[GGA-PBEsol] BaSrCuO3 in Imm2, -2.25% biaxial strain in the (001) plane, other dimensions held: ⟨dNN⟩ = 2.139 Å, minimum distance from O to its nearest neighbors = 1.902 Å, maximum first-shell bond length around oxygen = 1.971 Å